With PET-OMAD-S+D3(BJ) (machine-learned potential), we obtain for an isolated sheet of Sb2S3 (+2% biaxial strain in its plane) a strain energy of 4.341 meV per atom and a mean in-plane 2D stress (positive = tensile) of 1.302 N/m.